[ωB97M-V//r2SCAN+rVV10] amorphous HfO2 surface bearing 6.7 OH groups per nm², reaction O-H* + HfCl4 → O-HfCl3* + HCl at a full inhibitor layer of 1,2-ethanedithiol (bound by ethanedithiol + OH* → C2H5S2* + H2O; 3.3 per nm²), less one molecule per cell,, cell footprint 1.19 nm² (remark: not checked against measurements; one patch of a glass that a learned potential made): reaction energy from the separated reactants to the separated products = -0.72 eV
[r2SCAN+rVV10] dehydrated surface of amorphous SiO2 bearing strained, exposed Si centers and 1.4 free OH groups per square nanometer, reaction O-H* + Hf(NMe2)4 → O-Hf(NMe2)3* + HNMe2 (Hf(NMe2)4 = tetrakis(dimethylamido)hafnium) at a full inhibitor layer of aniline (bound by aniline → C6H6N* + H*; 1.4 per nm²), cell footprint 1.45 nm² (remark: not checked against measurements; from a constrained structure, not a true saddle; one patch of a glass that a learned potential made; the slab has a lower form): transition-state energy referenced to the reactants at infinite separation = -1.17 eV, activation energy Ea referenced to the adsorbed state = 0.72 eV
[transition-state theory on optB88-vdW//r2SCAN+rVV10] bare TiN(100) surface, reaction RuCpEt(CO)2 → Ru(C5H5)(CO)2* + Et* (RuCpEt(CO)2 = dicarbonyl(cyclopentadienyl)(ethyl)ruthenium) at a full inhibitor layer of butanethiol (bound by BuSH → C4H9S* + ½ H2; 5.6 per nm²), 1.78 nm² supercell, gas pressure 10 Pa (remark: not checked against measurements; from a constrained structure, not a true saddle; its electronic state is in doubt; the reference layer relaxed to a lower form; with estimated vibrations): log k (base 10, k in s⁻¹) for the surface reaction from the adsorbed state at 250 °C = -40.3
[transition-state theory on optB88-vdW//r2SCAN+rVV10] clean copper (111) surface, reaction Ru(chd)(CO)3 → Ru(chd)(CO)2* + CO* (Ru(chd)(CO)3 = tricarbonyl(1,3-cyclohexadiene)ruthenium) at a full inhibitor layer of 3-hexyne (bound by hexyne → C6H9* + ½ H2; 2.7 per nm²), 1.48 nm² supercell, gas pressure 10 Pa (remark: not checked against measurements; the product can fall back, so it assumes a further step that takes 1 s; with estimated vibrations): common logarithm of the net per-site reaction rate in s⁻¹ at 150 °C, competition from other reactions ignored = -15.4, common logarithm of the net per-site reaction rate in s⁻¹ at 250 °C, competition from other reactions ignored = -15.2, common logarithm of the net per-site reaction rate in s⁻¹ at 350 °C, competition from other reactions ignored = -15.0
[transition-state theory on optB88-vdW//r2SCAN+rVV10] clean tungsten (110) surface, reaction MoO2Br2 → MoO2Br* + Br* at a full inhibitor layer of bis(dimethylamino)dimethylsilane (bound by SiMe2(NMe2)2 → SiC4H12N* + C2H6N*; 1.3 per nm²), 1.48 nm² supercell, gas pressure 10 Pa (remark: not checked against measurements; a lower path may exist; from a constrained structure, not a true saddle; other bonds change too; the inhibitors move aside, over an unknown barrier; the top may be a constrained point on the way into the layer; with estimated vibrations): common logarithm of the net per-site reaction rate in s⁻¹ at 250 °C, competition from other reactions ignored = 2.8, common logarithm of the net per-site reaction rate in s⁻¹ at 400 °C, competition from other reactions ignored = 2.0, common logarithm of the net per-site reaction rate in s⁻¹ at 550 °C, competition from other reactions ignored = 1.5
[transition-state theory on optB88-vdW//r2SCAN+rVV10] clean ruthenium (0001) surface, triisobutylaluminium adsorbed on a full inhibitor layer of aniline (bound by aniline → C6H6N* + ½ H2; 1.9 per nm²), less one molecule per cell,, cell footprint 1.57 nm² (remark: not checked against measurements; with estimated vibrations): Arrhenius activation energy of molecular desorption at 250 °C = 2.19 eV, decadic logarithm of the molecular desorption rate constant in s⁻¹ at 150 °C = -6.6, decadic logarithm of the molecular desorption rate constant in s⁻¹ at 250 °C = -1.6, decadic logarithm of the molecular desorption rate constant in s⁻¹ at 350 °C = 1.8